Calculated properties

D023 TlPd3 (+1% equibiaxial strain in (110)) was studied in MS2 (remark: doubtful), where its N(E) within ~0.2 eV of EF equals 0.382 states/eV per atom.
Within rev-vdW-DF2, VMoSe4 (P-6m2) is found to have a calculated density of 6.316 g/cm3, a ⟨dNN⟩ of 2.516 Å, a length of lattice vector a of 3.311 Å, a unit-cell parameter c of 12.81 Å and an average distance from the Se site to its 3 nearest neighbors of 2.516 Å.
Within PBEsol, Fe2Ni (Fm-3m) is found to have a N(E) within ~0.2 eV of EF of 1.150 states/eV per atom, a mean Fermi velocity ⟨vF⟩ of 2.468 10⁵ m/s, a spin polarisation near the Fermi level of -70.98 %, an elastic stiffness constant C11 of 183.9 GPa, an elastic stiffness constant C12 of 143.3 GPa and an elastic stiffness constant C44 of -11.03 GPa.
MnSi2 (I4/mmm) was studied in LDA, where its enthalpy of formation equals -0.38 eV atom⁻¹.